Calculated properties

HfCp2Me2 adsorbed on Mo(110), with half a layer of O in threefold hollows (2×1) (coverage 0.89 per nm², intact) was studied in rev-vdW-DF2 (remark: at best metastable, as a reacted form is lower in r2SCAN+rVV10), where its shortest bond from adsorbate C to surface Mo equals 2.34 angstrom.